## CoCuAl2 (Pmn21)
PET-OMat-S (machine-learned potential) results
softest optical mode frequency at q = 0 (negative if unstable): 96.50 1/cm

## Be2 Co4 Ga1 Ge1 (11-20) (No. 166), 3.8 Å thick
PBEsol results
average nearest-neighbour interatomic distance: 2.289 Å
extent of the slab's atomic coordinates along the surface normal: 2.530 Å
closest atom–atom distance: 2.225 Å

## calcite-type InBO3, neutral vacant B site, 40-atom supercell, referenced to the pure elements
r2SCAN results
defect formation energy: 11.23 eV

## Ga2 P1 Sb1 (No. 160), Cd substitutional on Ga (next to 1 P and 3 Sb), 7.14% Cd-doped
r2SCAN results
density of electronic states g(E) within roughly 0.4 eV on either side of the Fermi level: 0.128 states/eV per atom

## Al1 N4 Y3 (11-20) (No. 166), 5.0 Å thick
HSEsol results
calculated minimum vertical band gap: 0.902 eV

## C2 Hf1 Ti1 (No. 123), W substitutional on Ti, 1-in-8 replacement
PBEsol results
cell parameter a: 3.163 Å
c-axis length: 4.454 Å
average nearest-neighbor distance at the 6-coordinate dopant site: 2.209 Å
volumetric strain based on volume per atom: -0.189 %

## Ba1 Pb1 (100) (No. 63), 5.3 Å thick
PBEsol results
density of electronic states g(E) within roughly 0.2 eV on either side of the Fermi level: 1.434 states/eV per atom

## C4 Hf2 Nb1 Ta1 (010) (No. 12), 8.1 Å thick
r2SCAN results
density of electronic states g(E) within roughly 0.2 eV on either side of the Fermi level: 0.254 states/eV per atom

## C1 Hf1 Zr1 (No. 31), Ta substitutional on Hf, 1-in-8 replacement
PET-MAD-S 1.6 (machine-learned potential) results
energy of substitution: 0.07 eV

## In1 O6 Sc3 (No. 146)
PBE results
formation enthalpy: -3.00 eV/atom

## Na3Sc3Ag6As4P2 (P321)
PET-MAD-S 1.6 (machine-learned potential) results
formation enthalpy: -0.64 eV/atom

## Ge1 N2 Zn1 (11-20) (No. 160), 8.0 Å thick
PBEsol results
CBM depth below vacuum: 5.06 eV

## Br1 I5 Sn1 Zn1, two-dimensional (2D) nanosheet
rSCAN results
remark: doubtful
CBM depth below vacuum: 5.18 eV

## Bi2Sb2STeSe4 (Pm)
PET-OMat-S+D3(BJ) (machine-learned potential) results
average volume per atom: 27.9 Å^3/atom

## Mo1 Te4 Ti1 (No. 187), neutral Te-on-Mo antisite defect, 24-atom host supercell
rev-vdW-DF2 results
average nearest-neighbor outward relaxation at the defect site: 0.306 Å
largest host-atom relaxation distance: 0.700 Å

## Al1 B2 P3 (No. 156), neutral P-on-B antisite defect (site 2 of 2), 24-atom host supercell
PBEsol results
calculated HOMO-LUMO energy gap ΔEHL: 0.000 eV

## Ge1 Pt2 Si1 (No. 11)
BLYP results
remark: doubtful: it includes the strain energy of another functional's geometry
formation enthalpy: -0.37 eV/atom

## alpha-HgS, As substitutional on S, 1-in-12 replacement
SevenNet-0 (machine-learned potential) results
energy of substitution: 0.54 eV

## B4 Ta3 (No. 71)
PBE results
remark: doubtful: it includes the strain energy of another functional's geometry
formation enthalpy: -0.77 eV/atom

## La2 S1 Sb2 Te1 (No. 129), Br substitutional on S, 1-in-4 replacement
PBE results
calculated HOMO-LUMO energy gap ΔEHL: 0.000 eV

## Si1 Sn1 (No. 225)
PBEsol results
average volume per atom: 21.7 Å^3/atom

## Al1 In1 N2 (No. 156), O substitutional on N (next to 1 Al and 3 In), +1% biaxial strain in the (0001) plane (indexed on the ordered cell), 12.5% O doping
PBEsol results
cell parameter a: 3.340 Å
c-axis length: 5.472 Å
average nearest-neighbor distance at the 4-coordinate dopant site: 2.089 Å
volumetric strain based on volume per atom: 1.198 %

## Al3 Rh1 (110) (No. 123), 8.0 Å thick
r2SCAN results
remark: doubtful: it includes the strain energy of another functional's geometry
surface formation energy: 1.64 J/m²

## C3 Ta2 V1 (No. 139)
PBE results
density of electronic states g(E) within roughly 0.2 eV on either side of the Fermi level: 0.407 states/eV per atom